Calculated properties

compound & symmetry & functional & remark & excess enthalpy over a mechanical mixture of R3̄m CuAlO₂ and R3̄m CuLaO₂ [meV/atom] \\
\hline
monoclinic Cu₃LaAl₂O₆ (copper lanthanum aluminum oxide) & No. 12 & PBEsol & doubtful: the cell and its end members may not have kept one structure & 130.0 \\